First-principles data

Calculations on Ag6Cd3Sb4Se9S3 in R3 with r²SCAN yield a calculated VBM–CBM gap of 1.03 eV. Calculations on ZrIBr in Pnnm (treated as non-magnetic) with r²SCAN yield a calculated VBM–CBM gap of 0.71 eV. With HSE06, we obtain for O3-NaScO2 in R-3m a calculated VBM–CBM gap of 5.87 eV. With r2SCAN+rVV10, we obtain for NaIrSe2 in Fd-3m a calculated VBM–CBM gap of 1.21 eV. Calculations on Sc3AlN in Pm-3m with r²SCAN yield a calculated VBM–CBM gap of 0.00 eV. With r²SCAN, we obtain for Li2Cd3SiTe3S3 in P1 a calculated VBM–CBM gap of 1.90 eV. Calculations on CdGa2SnAs4 in I-4 with HSE06 yield a calculated VBM–CBM gap of 0.56 eV. With HSE06, we obtain for BaHfInP3 in Cmcm a calculated VBM–CBM gap of 0.24 eV.